DFT results

crystal, symmetry, case, functional, remark, result, measured
trigonal In₃GaSbAs₃, #156, -, r²SCAN, -, crystal density 5.503 g cm⁻³; mean nearest-neighbour (NN) spacing 2.605 angstrom; a-axis lattice constant 4.311 angstrom; cell parameter along the c axis 14.26 angstrom; average distance from the Sb site to its 4 nearest neighbors 2.765 angstrom, -
orthorhombic ordered Sn₀.₅Si₀.₅O₂, #47, -, HSE, -, computed minimum direct energy gap 3.835 eV, -
orthorhombic LaYFe₂Ge₂Si₄, #38, -, SevenNet-l3i5 (machine-learned potential), -, enthalpy of formation -0.58 eV atom⁻¹, -
monoclinic ordered Sr₀.₅Ca₀.₅N₂, #5, [010] axis strained uniaxially by -1%, r²SCAN, -, wavenumber of the lowest-lying optical phonon at the Brillouin zone centre (negative if imaginary) 142.1 cm^-1, -
monoclinic Rb₂TeBr₃Cl₃, #8, -, r²SCAN, -, enthalpy of formation -1.39 eV atom⁻¹, -
monoclinic Sc₂Hf₂O₇, #12, -, BLYP, -, directionally averaged hole effective mass (harmonic mean) 1.972 m₀, -
monoclinic Ba₂CuNiO₄, #12, -, HSE, -, computed band gap 2.99 eV, -
tetragonal Y₃Hg₂Ga, #123, -, GGA-PBEsol, -, computed band gap 0.00 eV, -
rhombohedral Sr₂SbBr, #166, -, GLLB-SC, -, average electron effective mass 0.45 m₀, -
orthorhombic RbAuH₂I₄, #23, -, r2SCAN+D4, -, enthalpy of formation -0.56 eV atom⁻¹, -
orthorhombic In₆P₂As₃Sb, #25, -, r²SCAN, -, "wavenumber of the lowest-lying optical phonon at the Brillouin zone centre (negative if imaginary) 38.27 cm^-1; Tr(κL)/3 at 300 K 14.95 W m⁻¹ K⁻¹; isotopically pure lattice thermal conductivity κ_pure at 300 K, averaged over x, y and z 14.98 W m⁻¹ K⁻¹", -
orthorhombic NbWSi, #62, -, PET-OMat-S (machine-learned potential), -, wavenumber of the lowest-lying optical phonon at the Brillouin zone centre (negative if imaginary) 78.06 cm^-1, -
rhombohedral ordered Mo₀.₂₅W₀.₇₅Se₃, #148, -, r²SCAN, -, maximum zone-centre vibrational frequency of the computational cell 271.0 cm^-1; alloy formation enthalpy from the Im3̄ parent compounds WSe₃ and MoSe₃ 0.721 meV per atom, -
orthorhombic Zr₃VC₄, #65, lattice parameters set to Zr₃TaC₄ values, HSE, -, computed band gap 0.00 eV, -
tetragonal ordered Si₀.₅Ge₀.₁Sn₀.₄, #119, 4 GPa, r²SCAN, without LO-TO splitting, highest Γ-point phonon frequency 388 cm^-1, -
orthorhombic Sr₂IrRuFe₂Si₄, #21, -, r2SCAN+rVV10, -, D(E) averaged from about 0.2 eV below to about 0.2 eV above EF 0.452 states/eV per atom; DOS spin polarization near EF -29.74 %; largest local spin magnetic moment μ_spin 1.785 μ_B, -
SrCaNi2Ag2Si4, C222, -, r²SCAN, -, D(E) averaged from about 0.4 eV below to about 0.4 eV above EF 0.512 states/eV per atom; maximum zone-centre vibrational frequency of the computational cell 358.4 cm^-1; alloy formation enthalpy from the I4̄m2 parent compounds CaNiAgSi₂ and SrNiAgSi₂ 4.661 meV per atom, -
orthorhombic BaSBr, #71, -, optPBE-vdW, without LO-TO splitting, highest Γ-point phonon frequency 446 cm^-1, -
3C-silicon carbide, -, +0.75% [110]/[001] shear strain, r²SCAN, -, computed band gap 1.69 eV, "unstrained SiC (3C, F-43m): band gap 2.36 eV (300 K)"
CaAlGa3O7, P1, -1% uniaxial strain along [010], GGA-PBEsol, -, computed band gap 2.97 eV, -
NaScAg2Cl6, R3, -0.75% biaxial strain in the (0001) plane, LDA, -, volume per atom 22.1 Å^3/atom, -
tetragonal YFe₂Ga₂C, #123, biaxially strained by -1.5% in the (001) plane, optB88-vdW, -, volume per atom 13.4 Å^3/atom, -
Ba2HfFeO6, Fm-3m, -, SCAN, -, enthalpy of formation -2.98 eV atom⁻¹, -
rhombohedral Na₃TeO₃F₃, #146, 3 GPa, GGA-PBEsol, -, wavenumber of the lowest-lying optical phonon at the Brillouin zone centre (negative if imaginary) 131.6 cm^-1, -
SrCu2Se2, I4/mmm, -, PET-MAD-S 1.6 (machine-learned potential), -, Hill-averaged shear modulus GH 26.31 GPa; E_VRH 69.47 GPa; second-order elastic constant C11 137.9 GPa; second-order elastic constant C12 14.32 GPa; second-order elastic constant C13 38.57 GPa; second-order elastic constant C33 120.1 GPa, -
Zr2RuCo3, R-3m, -, HSE, -, second-order elastic constant C44 65.92 GPa; Poisson's ratio (Hill) 0.346; longitudinal sound velocity vl (polycrystalline) 5.787 km s⁻¹; transverse elastic wave velocity in the polycrystal 2.811 km s⁻¹; Debye temperature ΘD from the average sound velocity 390.5 K, -
Pb3Sn2Se4Te, R3m, -, GGA-PBEsol, -, enthalpy of formation -0.46 eV atom⁻¹, -
trigonal TaNbCN, #164, -, rSCAN, -, enthalpy of formation -0.73 eV atom⁻¹, -
H5NI2, Imm2, -, GLLB-SC, -, average electron effective mass 0.39 m₀, -
cubic CaCd₃O₄, #221, -, HSE, -, computed band gap 1.23 eV, -
tetragonal Au₅InGe, #123, -, HSE, -, D(E) averaged from about 0.2 eV below to about 0.2 eV above EF 0.242 states/eV per atom, -
CuAgHgI4, I-4, -, GGA-PBEsol, -, enthalpy of formation -0.41 eV atom⁻¹, -